{"formula": "Ru", "sg": "R-3m", "case": "(11-20)-oriented surface, film thickness 6.7 Å", "xc": "SG4", "work function φ [eV]": 4.41, "lab value": "Ru (hexagonal close packed, P63/mmc): work function 4.71 eV"}
{"formula": "TaW3S2Se6", "sg": "P-6m2", "case": "As_Se center (site 1 of 3), substitution level 1/18", "xc": "HSE06+D3(BJ)", "density of states within about 0.4 eV of the Fermi energy [states/eV per atom]": 0.152}
{"formula": "Ti2FeIr", "sg": "Fm-3m", "xc": "PBEsol+DMFT", "largest paramagnetic-state d-shell local moment at long times [μ_B]": 0.885, "maximum short-time (τ = 0) d-shell moment [μ_B]": 1.869, "quasiparticle mass renormalisation": 2.041}
{"formula": "Sr4RhAu", "sg": "P4/mmm", "xc": "PBEsol", "heat of formation [eV atom⁻¹]": -0.31}
{"formula": "Rb4KF5", "sg": "I4/m", "case": "(110) surface, 12.4 Å film", "xc": "LDA", "calculated lowest direct bandgap [eV]": 4.737}
{"formula": "HfSnS4", "sg": "P2_1/m", "case": "nanosheet, 2-layer", "xc": "HSE12", "CBM depth below vacuum [eV]": 4.92}
{"formula": "BaMg2Au", "sg": "Cmcm", "case": "(001) surface, 4.2 Å film", "xc": "r²SCAN+SOC", "work function φ [eV]": 2.95}
{"formula": "NbNi8", "sg": "I4/mmm", "case": "(100)-oriented surface, film thickness 11.2 Å", "xc": "PBEsol", "magnetic moment per atom [μ_B/atom]": 0.24}
{"formula": "NbNi2Zn3", "sg": "P4/mmm", "xc": "PET-OMat-S (machine-learned potential)", "lowest optical phonon frequency at Γ (imaginary shown as negative) [cm-1]": 113.0}
{"formula": "stannite-type Cu2HgSiTe4", "case": "(100)-oriented surface, film thickness 9.1 Å", "xc": "LDA", "remark": "doubtful: it includes the strain energy of another functional's geometry", "surface energy per unit area [J/m^2]": 0.91}
{"formula": "Sb2S3", "sg": "P2_1/m", "case": "nanosheet, 2-layer", "xc": "rVV10", "CBM depth below vacuum [eV]": 4.37}
{"formula": "Zr5Fe2Pd", "sg": "I4/mcm", "case": "Mo_Fe center, substitution level 1/8", "xc": "AM05", "remark": "doubtful: it includes the strain energy of another functional's geometry", "substitution energy [eV]": 1.03}
{"formula": "BaAu2GaSi", "sg": "P4/nmm", "case": "(100)-oriented surface, film thickness 6.8 Å", "xc": "PBEsol", "work function φ [eV]": 3.48}
{"formula": "PbGe2Br6", "sg": "C2/m", "xc": "HSE06", "me* [mₑ]": 0.41}
{"formula": "Th2NSbO", "sg": "I-4m2", "xc": "r2SCAN", "calculated lowest direct bandgap [eV]": 0.788}
{"formula": "HfZrCrMn3", "sg": "R3m", "xc": "PBEsol", "atomic volume [Å^3/atom]": 13.9}